Computed values

We ran optB88-vdW//rev-vdW-DF2 on Si₂Cl₆* → SiCl₂SiCl₃* + Cl* on the Ni-terminated (100) surface of δ-Ni₂Si (b < a < c setting) with 1.9 PF₃/nm² preadsorbed (simulation cell of 1.05 nm² in the surface plane) (remark: the same calculation in rev-vdW-DF2 missed its lab check on clean surfaces' barriers; the clean surface's value is doubtful) and found that its ΔΔE_TS (covered − clean, each vs. gas phase) is -0.03 eV. We ran r2SCAN+rVV10//rev-vdW-DF2 on the reaction NH₃* + Cl* → NH₂* + HCl* on Mo(321) precovered with 7.2 Cl per nm² (simulation cell of 1.11 nm² in the surface plane) (remark: the same calculation in rev-vdW-DF2 missed its lab check on clean surfaces' barriers; the barrier may be too high, as the path starts above the reactants' lowest state; the layer rearranges into a higher form than its reference, and a lower one may exist; it binds differently on the clean surface) and found that its ΔΔE_TS (covered − clean, each vs. gas phase) is 0.48 eV. We ran optB88-vdW//rev-vdW-DF2 on the decomposition of surface-bound Pt(CH₃)₂(CO)₂ to surface-bound Pt(CH₂)(CH₃)(CO)₂ and H on Si-terminated PtSi(011) (b < a < c) bearing an Si precoverage of 15.8 per nm² (simulation cell of 1.58 nm² in the surface plane) (remark: the same calculation in rev-vdW-DF2 missed its lab check on clean surfaces' barriers; the surface itself rearranges; the search may have missed a lower arrangement of the layer; a lower path, on which other bonds change too, may exist; it binds differently on the clean surface) and found that its ΔΔE_TS (covered − clean, each vs. gas phase) is 0.88 eV. We ran rev-vdW-DF2 on the elementary step SiHCl₃* → SiHCl₂* + Cl* on the Si-terminated (110) surface of Mo₃Si at a preadsorbed Si coverage of 8.9 nm⁻² (simulation cell of 1.35 nm² in the surface plane) (remark: this method missed its lab check on clean surfaces' barriers; it binds differently on the clean surface; the clean surface's value is doubtful) and found that its ΔΔE_TS (covered − clean, each vs. gas phase) is 0.70 eV. When Ta(CH₃)₃Cl₂* → Ta(CH₂)(CH₃)₂Cl₂* + H* over Al-terminated Al₃Ta(110) in the presence of 3.6 CH₃CH(CH₂)CH₃ per nm² (simulation cell of 1.4 nm² in the surface plane) is calculated with r2SCAN+rVV10//rev-vdW-DF2 (remark: the same calculation in rev-vdW-DF2 missed its lab check on clean surfaces' barriers; the layer rearranges into a higher form than its reference, and a lower one may exist; it binds differently on the clean surface), the ΔΔE_TS (covered − clean, each vs. gas phase) is 0.94 eV. We ran RPBE//rev-vdW-DF2 on the reaction Zn(C2H5)2* → Zn(C2H5)* + C2H5* on Ir(111) precovered with 2.5 Me-amd per nm² (1.61 nm² cell, Me-amd: N,N'-dimethylacetamidinate) (remark: the saddle is mainly another motion than the bond's breaking; the clean surface's cell may differ in width) and found that its ΔΔE_TS (covered − clean, each vs. gas phase) is 1.05 eV. We ran RPBE//rev-vdW-DF2 on the reaction SiH4* → SiH3* + H* on Ni/Si-terminated NiSi(111) precovered with 1.9 (EtCp) per nm² (1.54 nm² cell) (remark: the saddle has no imaginary mode on a rigid slab; the clean surface's cell may differ in width; the clean surface's value is doubtful; it binds differently on the clean surface) and found that its ΔΔE_TS (covered − clean, each vs. gas phase) is 0.12 eV. We ran RPBE//rev-vdW-DF2 on adsorbed HCOOH → adsorbed HCOO + adsorbed H on Ru(0001) bearing 3.1 Me-amd ligands per nm² (1.59 nm² cell, Me-amd: N,N'-dimethylacetamidinate) (remark: it binds differently on the clean surface; the clean surface's cell may differ in width) and found that its ΔΔE_TS (covered − clean, each vs. gas phase) is 0.88 eV.